Simulation summary

Task: estimate the DFT-r2SCAN result for In1 Zn2 [Fd$\bar{3}$m].
Answer: field gradient Vzz (Zn) -2.86 ×10²¹ V/m², field gradient's asymmetry (Zn) 0.00, quadrupole coupling size (Zn) 8.44 MHz, highest NQR line (Zn) 2.53 MHz and field gradient Vzz (In) 0.00 ×10²¹ V/m²

Q: What does DFT-r2SCAN give for Cs2CaPd3F12 [R-3m]?
A: The field gradient Vzz (Cs) is 2.63 ×10²¹ V/m², the field gradient's asymmetry (Cs) is 0.30, the quadrupole coupling size (Cs) is 0.219 MHz, the highest NQR line (Cs) is 0.046 MHz, the field gradient Vzz (Ca) is 3.89 ×10²¹ V/m² and the field gradient's asymmetry (Ca) is 0.12.

Q: What does DFT-r2SCAN give for Ag2MgF4 [Cmmm]?
A: The field gradient Vzz (Ag) is -6.17 ×10²¹ V/m², the field gradient's asymmetry (Ag) is 0.15, the field gradient Vzz (Mg) is 0.89 ×10²¹ V/m², the field gradient's asymmetry (Mg) is 0.23, the quadrupole coupling size (Mg) is 4.30 MHz and the highest NQR line (Mg) is 1.28 MHz.

Q: What does DFT-r2SCAN give for Mg2Pd2Au3 [C2/m]?
A: The field gradient Vzz (Mg) is 0.37 ×10²¹ V/m², the field gradient's asymmetry (Mg) is 0.10, the quadrupole coupling size (Mg) is 1.79 MHz, the highest NQR line (Mg) is 0.535 MHz, the field gradient Vzz (Pd) is 3.93 ×10²¹ V/m² and the field gradient's asymmetry (Pd) is 0.29.

Task: estimate the DFT-r2SCAN result for Au15 In2 Sr2 [R$\bar{3}$m].
Answer: field gradient Vzz (Sr) 3.01 ×10²¹ V/m², field gradient's asymmetry (Sr) 0.00, quadrupole coupling size (Sr) 22.2 MHz, highest NQR line (Sr) 3.70 MHz, field gradient Vzz (In) -9.92 ×10²¹ V/m² and field gradient's asymmetry (In) 0.00

Task: estimate the r²SCAN+rVV10 result for C$_6$H$_{16}$N$_6$NiS$_2$ [P$\bar{1}$].
Answer: field gradient Vzz (Ni) -17.0 ×10²¹ V/m², field gradient's asymmetry (Ni) 0.81, quadrupole coupling size (Ni) 66.6 MHz, highest NQR line (Ni) 36.8 MHz, field gradient Vzz (S) 18.7 ×10²¹ V/m² and field gradient's asymmetry (S) 0.39

Task: estimate the r²SCAN+U result for Cu1 F6 Li1 Tl1 [C2/c].
Answer: field gradient Vzz (Li) -0.054 ×10²¹ V/m², field gradient's asymmetry (Li) 0.61, quadrupole coupling size (Li) 0.052 MHz, highest NQR line (Li) 0.028 MHz, field gradient Vzz (Tl) 13.7 ×10²¹ V/m² and field gradient's asymmetry (Tl) 0.26

Task: estimate the DFT-r2SCAN result for Cu1 In1 Se4 Zn2 [I$\bar{4}$2m].
Answer: field gradient Vzz (Se) 10.8 ×10²¹ V/m² and field gradient's asymmetry (Se) 0.79

Task: estimate the DFT-r2SCAN result for Fe1 Pt2 [I4/mmm].
Answer: field gradient Vzz (Fe) 2.08 ×10²¹ V/m² and field gradient's asymmetry (Fe) 0.00

Task: estimate the DFT-r2SCAN result for Nb1 Zn15 [P$\bar{6}$m2].
Answer: field gradient Vzz (Nb) 2.50 ×10²¹ V/m², field gradient's asymmetry (Nb) 0.00, quadrupole coupling size (Nb) 19.3 MHz and highest NQR line (Nb) 3.22 MHz

Task: estimate the DFT-r2SCAN result for In1 Nb1 O6 Ti1 [P$\bar{3}$1c].
Answer: field gradient Vzz (In) 0.142 ×10²¹ V/m², field gradient's asymmetry (In) 0.00, quadrupole coupling size (In) 2.64 MHz, highest NQR line (In) 0.441 MHz, field gradient Vzz (Ti) 1.21 ×10²¹ V/m² and field gradient's asymmetry (Ti) 0.00

Task: estimate the DFT-r2SCAN result for N2 Pa1 Sb1 U1 [I4mm].
Answer: field gradient Vzz (Sb) -5.31 ×10²¹ V/m², field gradient's asymmetry (Sb) 0.12, quadrupole coupling size (Sb) 69.8 MHz, highest NQR line (Sb) 20.9 MHz, field gradient Vzz (N) -0.58 ×10²¹ V/m² and field gradient's asymmetry (N) 0.38

Task: estimate the DFT-r2SCAN result for CaRh2PdC [P4/mmm].
Answer: field gradient Vzz (Pd) -3.25 ×10²¹ V/m², field gradient's asymmetry (Pd) 0.00, quadrupole coupling size (Pd) 51.9 MHz, highest NQR line (Pd) 15.6 MHz, field gradient Vzz (C) 2.25 ×10²¹ V/m² and field gradient's asymmetry (C) 0.00

Task: estimate the DFT-r2SCAN result for RuGa [C2/m].
Answer: field gradient Vzz (Ru) -0.86 ×10²¹ V/m², field gradient's asymmetry (Ru) 0.49, quadrupole coupling size (Ru) 9.61 MHz, highest NQR line (Ru) 2.76 MHz, field gradient Vzz (Ga) -6.36 ×10²¹ V/m² and field gradient's asymmetry (Ga) 0.28

Q: What does DFT-r2SCAN give for Cd2 Cs3 F9 Rb1 [P$\bar{3}$m1]?
A: The field gradient Vzz (Rb) is -4.57 ×10²¹ V/m², the field gradient's asymmetry (Rb) is 0.00, the quadrupole coupling size (Rb) is 14.7 MHz, the highest NQR line (Rb) is 7.37 MHz, the field gradient Vzz (Cd) is 1.59 ×10²¹ V/m² and the field gradient's asymmetry (Cd) is 0.00.

Task: estimate the r²SCAN+rVV10 result for Ba2YScTe5 [Cmc21].
Answer: field gradient Vzz (Y) 0.99 ×10²¹ V/m², field gradient's asymmetry (Y) 0.86, field gradient Vzz (Sc) -2.16 ×10²¹ V/m², field gradient's asymmetry (Sc) 0.63, quadrupole coupling size (Sc) 11.5 MHz and highest NQR line (Sc) 2.36 MHz

Task: estimate the DFT-r2SCAN result for Au2 Ca5 Pd2 [Cmce].
Answer: field gradient Vzz (Pd) -6.30 ×10²¹ V/m², field gradient's asymmetry (Pd) 0.21, quadrupole coupling size (Pd) 101 MHz and highest NQR line (Pd) 29.9 MHz

Task: estimate the DFT-r2SCAN result for TiRuSi [Pnma].
Answer: field gradient Vzz (Ti) -2.27 ×10²¹ V/m², field gradient's asymmetry (Ti) 0.43, quadrupole coupling size (Ti) 13.6 MHz, highest NQR line (Ti) 2.85 MHz, field gradient Vzz (Ru) 3.24 ×10²¹ V/m² and field gradient's asymmetry (Ru) 0.88

Q: What does DFT-r2SCAN give for Sc3Ru2Cu [P4/mmm]?
A: The field gradient Vzz (Ru) is 2.34 ×10²¹ V/m², the field gradient's asymmetry (Ru) is 0.00, the quadrupole coupling size (Ru) is 26.0 MHz, the highest NQR line (Ru) is 7.79 MHz, the field gradient Vzz (Cu) is -3.01 ×10²¹ V/m² and the field gradient's asymmetry (Cu) is 0.00.

Q: What does DFT-r2SCAN give for ordered Zr$_{0.2}$Ti$_{0.8}$Ru [P4/mmm]?
A: The field gradient Vzz (Zr) is -0.18 ×10²¹ V/m², the field gradient's asymmetry (Zr) is 0.00, the quadrupole coupling size (Zr) is 0.769 MHz and the highest NQR line (Zr) is 0.231 MHz.

Task: estimate the DFT-r2SCAN result for Ag1 F5 Ru1 [C2/c].
Answer: field gradient Vzz (Ag) -3.57 ×10²¹ V/m², field gradient's asymmetry (Ag) 0.09, field gradient Vzz (Ru) -14.7 ×10²¹ V/m², field gradient's asymmetry (Ru) 0.99, quadrupole coupling size (Ru) 164 MHz and highest NQR line (Ru) 43.3 MHz

Task: estimate the r²SCAN+rVV10 result for C22H17N [C2].
Answer: field gradient Vzz (N) -6.58 ×10²¹ V/m², field gradient's asymmetry (N) 0.07, quadrupole coupling size (N) 3.25 MHz and highest NQR line (N) 2.50 MHz

Q: What does DFT-r2SCAN give for Cr2 Cs1 Lu1 O8 [P$\bar{3}$m1]?
A: The field gradient Vzz (Cs) is -3.07 ×10²¹ V/m², the field gradient's asymmetry (Cs) is 0.00, the quadrupole coupling size (Cs) is 0.255 MHz, the highest NQR line (Cs) is 0.055 MHz, the field gradient Vzz (Lu) is -6.50 ×10²¹ V/m² and the field gradient's asymmetry (Lu) is 0.00.

Task: estimate the r²SCAN+U result for Bi1 Cu2 F6 [P$\bar{1}$].
Answer: field gradient Vzz (Bi) -9.52 ×10²¹ V/m², field gradient's asymmetry (Bi) 0.77, quadrupole coupling size (Bi) 97.1 MHz and highest NQR line (Bi) 15.4 MHz